clean (110) surface of tantalum, F atom (in F4W; bonded to W, and to Ta of the surface; one of 3 alike) of reacted WF6 (split into F4W (on Ta) and 2 × F (on Ta)), coverage 0.81 per nm² by r²SCAN ΔSCF on r²SCAN+rVV10 geometries (remark: not checked against measurements; other products may be lower) → F 1s binding energy shift relative to F bonded to W in gas-phase WF6 (work function of the adsorbate-free surface added) -3.21 eV, F 1s BE shift, initial-state part (adsorbate-free surface WF added, reference: F bonded to W in gas-phase WF6) -0.36 eV, F 1s BE shift due to final-state effects, referenced to F bound to W in WF6 vapor (WF of the adsorbate-free surface added to the BE) -2.85 eV
hydroxylated h-La2O3(0001) with 10.0 OH nm⁻², F atom (bonded to La of the surface; accepting 2 H bonds from O) of reacted ClF3 (split into ClF2 (on La) and F (on La)), coverage 0.83 per nm² by PBEsol ΔSCF on r²SCAN+rVV10 geometries (remark: not checked against measurements; one of several forms of this termination; the surface is metastable, as it has a lower form; other products may be lower; a little less sure, as it converged slowly) → E_B(F 1s) minus mean E_B of the 3 F bonded to Cl in gaseous ClF3 -5.68 eV
clean RuAl(110), F atom (bonded to C; one of 6 alike) of intact adsorbed hexafluorobutadiene, coverage 1.00 per nm² by PBEsol ΔSCF on r²SCAN+rVV10 geometries (remark: not checked against measurements; at best metastable, as a reacted form is lower) → ΔE_B(F 1s) + Φ(adsorbate-free surface), relative to the average over 6 F bonded to C in gaseous C4F6 -3.64 eV
monoclinic HfO2(-111) hydroxylated to 2.3 bridged and 2.3 terminal OH groups/nm², F atom (bonded to 2 Hf of the surface) of reacted ClF3 (split into ClF2 (on Hf) and F (on Hf)), coverage 0.76 per nm² by PBEsol ΔSCF on r²SCAN+rVV10 geometries (remark: not checked against measurements; other products may be lower) → E_B(F 1s) minus mean E_B of the 3 F bonded to Cl in gaseous ClF3 -3.33 eV
2H-molybdenum disulphide, (Ta_Mo + F_S) complex, 2H polytype, at the measured lattice, charge 0, atom: F with 1 Ta at 2.19 Å, 2 Mo at 2.22 to 2.23 Å and 1 S at 2.81 Å, part of the defect by PBEsol ΔSCF on r²SCAN geometries (remark: such values missed their lab check, which had only other elements) → F 1s binding energy minus that of fluorine substituting for sulfur in charge state -1 2.28 eV
zircon-type hafnium orthosilicate, (V_O + F_O) complex, charge +3, atom: F with 2 Hf at 2.09 to 2.20 Å and 2 O at 2.40 to 2.53 Å, part of the defect by r²SCAN ΔSCF (remark: such values missed their lab check, which had only other elements) → F 1s binding energy minus that of fluorine substituting for oxygen in charge state +1 -2.63 eV, F 1s initial-state CLS vs. F_O (q = +1) -2.26 eV, final-state relaxation contribution to the F 1s BE shift (reference: F on the O sublattice at charge +1) -0.37 eV
zircon-type ZrSiO4, (V_O + F_O) complex, charge +3, atom: F with 2 Zr at 2.11 to 2.22 Å and 2 O at 2.43 to 2.54 Å, part of the defect by r²SCAN ΔSCF (remark: such values missed their lab check, which had only other elements) → F 1s binding energy minus that of fluorine substituting for oxygen in charge state +1 -2.71 eV, F 1s initial-state CLS vs. F_O (q = +1) -2.25 eV, final-state relaxation contribution to the F 1s BE shift (reference: F on the O sublattice at charge +1) -0.46 eV
dried a-SiO2 slab with a free OH coverage of 1.4 nm⁻² and strained Si exposed at the surface, F atom (in C5HF6O2; bonded to C; one of 6 alike) of reacted hexafluoroacetylacetone (enol) (split into C5HF6O2 (on Si) and H (on O)), coverage 0.69 per nm² by HSE06 ΔSCF on r²SCAN+rVV10 geometries (remark: not checked against measurements; one small patch, and a learned potential made the glass; the surface is metastable, as it has a lower form; other products may be lower) → core-level F 1s binding-energy shift relative to F bonded to C in gaseous Hhfac, a mean over 6 such atoms -0.65 eV